Computed values

Ru(0001)-(2×2) with 0.25 ML of O in hcp sites, Br atom (bonded to Si) of intact adsorbed SiBr4, surface coverage 0.99 nm⁻²
functional: PBEsol ΔSCF on r2SCAN+rVV10 geometries
remark: not checked against measurements; at best metastable, as a reacted form is lower
Br 3d5/2 binding energy shift relative to Br bonded to Si in gas-phase SiBr4 (work function of the adsorbate-free surface added): -1.89 eV

excess Ga atom in non-crystalline Zn2SiO4, electron chemical potential at midgap
functional: DD-PBE0 on r2SCAN geometries
remark: not checked against measurements; a learned potential made the glass
preferred charge state: 3 e